DFT results

crystal; symmetry; case; theory; remark; result
CoPtFe2; Pmmm; -; DFT (PBEsol); -; magnetic moment 1.81 μ_B/atom
LuLa3O6; R-3; -; SevenNet-0 (machine-learned potential); -; enthalpy of formation -3.55 eV per atom
ScAlN2; P3m1; -1.2% uniaxial strain along [11-20]; DFT (PBEsol); without LO-TO splitting; maximum zone-center phonon frequency (no LO-TO splitting) 668 cm-1
Ga3In3As4Sb2; Cm; -; DFT (PBEsol); -; enthalpy of formation -0.17 eV per atom